Calculated properties

r2SCAN+rVV10 run on α-cristobalite SiO2(101) surface with a single-silanol density of 4.9 nm⁻², reaction O-H* + Hf(MeCp)2Me(OMe) → O-Hf(MeCp)2Me* + MeOH (first ligand exchange), periodic surface cell, 1.63 nm² finished: zero-point energy correction to the activation energy from the adsorbed state = -0.08 eV, ΔZPE of the transition state relative to the separated reactants = -0.07 eV, change in the pre-reaction adsorption energy on including ZPE = 0.01 eV, ΔZPE of reaction (separated reactants → separated products) = -0.02 eV
r2SCAN+rVV10 run on (111) surface of silicon with one H atop every top-layer Si atom, etch step (*Si)3SiH + HBr(g) → (*Si)2SiHBr + *SiH (HBr breaking the Si-Si back bond), 1.15 nm^2 surface supercell finished: zero-point correction to the activation barrier from the adsorbed state = -0.03 eV, zero-point correction to the apparent activation barrier, measured from the separated reactants = -0.01 eV, ZPE contribution to the adsorption energy of the unreacted adsorbed state = 0.02 eV, change in zero-point energy from the separated reactants to the product = 0.08 eV